Simulation summary

rev-vdW-DF2 predicts that CuCoCl3 (Cmc21) has a net magnetization of 0.6 μB per atom.
DFT-PBEsol gives tetragonal Au4MnTe4 (I-42m, #121) a net magnetization of 0.4 μB per atom.
DFT-r2SCAN gives tetragonal CrAu2 (I4/mmm, #139) a net magnetization of 0.0 μB per atom.
DFT (LDA) predicts that tetragonal Y2Ni3MnGe4 (P-4m2, #115) (ε_biax = -2.4% in the (001) plane) has a net magnetization of 0.2 μB per atom.
rev-vdW-DF2 gives tetragonal KMnAs (P4/nmm, #129) (using the BaMnAs cell parameters) a net magnetization of 0.6 μB per atom.
r2SCAN+rVV10 predicts that ludlockite PbFe4As10O22 (ε_biax = -0.5% in the (001) plane) (remark: not the ground state) has a net magnetization of 0.5 μB per atom.
DFT-r2SCAN predicts that Pt5PdCo6 (Immm) (+2.4% biaxial strain in the (001) plane) has a net magnetization of 1.2 μB per atom.
vdW-DF gives tetragonal Fe3N2 (I4/mmm, #139) (magnetic moments reversed on every other (100) plane) a net magnetization of 0.0 μB per atom.
optB88-vdW+SOC gives hematite (Fe2O3) (external pressure of 5 GPa) (remark: doubtful: the result may owe much to the strain of another method's geometry) a net magnetization of 0.4 μB per atom. As measured, Fe2O3 (α (hematite), R-3c) at ambient pressure has a saturation moment per atom of 0.002 μB (in a saturating field, along perpendicular to [111], weak ferromagnetic moment of canted antiferromagnet).
HSE12 gives rutile MoO2 (P42/mnm) (remark: doubtful: the cells may differ in a second way, such as a distortion that only some of them made, so their differences needn't come from the stated change) a net magnetization of 0.7 μB per atom.
DFT-HSE06 gives NpSe (Pm-3m) a net magnetization of 2.5 μB per atom.
LDA (VWN) gives monoclinic Fe2RuNi2Cu (C2, #5) (parallel spin configuration) a net magnetization of 0.7 μB per atom.
DFT-PBEsol gives orthorhombic CrAsSiO (Pmmn, #59) (collinear uudd ordering) a net magnetization of 0.0 μB per atom.
DFT-r2SCAN gives tetragonal RhNi3Pd2 (P4/mmm, #123) (using the RhPt3Pd2 cell parameters) a net magnetization of 0.8 μB per atom.
DFT-PBEsol predicts that a sheet of AmOBr (+2.25% biaxial strain in its plane) has a net magnetization of 2.0 μB per atom.
DFT-PBEsol gives tetragonal Mn2Au10AlIn (I4/mmm, #139) (FM state) a net magnetization of 0.6 μB per atom.
DFT-HSE06 predicts that orthorhombic TaMnIrNi (Pmmm, #47) (using the VMnIrNi cell parameters) has a net magnetization of 0.7 μB per atom.
vdW-DF gives Mn2NiSi (I4/mmm) a net magnetization of 0.8 μB per atom.
DFT-PBEsol predicts that tetragonal TaMnCu6 (P4/mmm, #123) (using the TaMnNi6 cell parameters) has a net magnetization of 0.4 μB per atom.
HLE17 predicts that Ni2SiO4 (Fd-3m) (at 5 GPa) has a net magnetization of 0.6 μB per atom.
DFT-r2SCAN predicts that cubic Ti4Nb4Mo4CoCu3 (P-43m, #215) has a net magnetization of 0.1 μB per atom.
BEEF-vdW gives SmCo2P2 (I4/mmm) a net magnetization of 1.4 μB per atom.
r2SCAN-L predicts that hexagonal ErCuGe (P63/mmc, #194) has a net magnetization of 0.9 μB per atom.
DFT-PBEsol gives Np2Rh2Al (P4/mbm) a net magnetization of 1.4 μB per atom.
LAK gives cubic BaVO3 (+3% uniaxial strain parallel to [111]) (remark: doubtful) a net magnetization of 0.2 μB per atom.
N12 gives hexagonal CsVCl3 (P63/mmc, #194) (remark: doubtful: the run may have ended in a false, metastable or unconverged electronic or spin state) a net magnetization of 0.5 μB per atom.
PBEsol+SOC gives orthorhombic FeNi7B4 (Cmm2, #35) a net magnetization of 0.2 μB per atom.
rSCAN predicts that monoclinic Cu2MnSiS3Se (Cm, #8) (external pressure of 2.5 GPa) has a net magnetization of 0.6 μB per atom.
DFT-r2SCAN gives tetragonal Co8Al (I4/mmm, #139) a net magnetization of 1.5 μB per atom.
DFT-PBEsol gives orthorhombic Co5GaC2 (Immm, #71) (ε_biax = +1% in the (001) plane) a net magnetization of 0.0 μB per atom.
SOGGA predicts that rhombohedral Cu2MoCl6 (R-3, #148) has a net magnetization of 0.2 μB per atom.
DFT-PBEsol predicts that Ag2MnI6 (Fm-3m) has a net magnetization of 0.3 μB per atom.